According to rev-vdW-DF2, hexagonal BiWI (space group P$\bar{6}$m2, No. 187) has an E$_{form}$ of 0.6 eV atom⁻¹.
According to MS2, NbAs (space group I41md) has an E$_{form}$ of -0.8 eV atom⁻¹.
According to LDA, monoclinic Al$_{7}$N$_{2}$P$_{3}$As$_{2}$ (space group Cm, No. 8) has an E$_{form}$ of -0.7 eV atom⁻¹.
At the TPSS level, tetragonal SnAs$_{2}$Se$_{4}$ (space group I$\bar{4}$m2, No. 119) (remark: doubtful: it includes the strain energy of another functional's geometry) shows an E$_{form}$ of -0.1 eV atom⁻¹.